Calculations on the Ruddlesden-Popper phase Sr3Sn2O7 (cell relaxed at zero pressure) with r2SCAN+rVV10 (remark: not checked against measurements) yield an energy relative to 2 perovskite SrSnO3 + 1 rock-salt SrO of -106.9 meV per formula unit.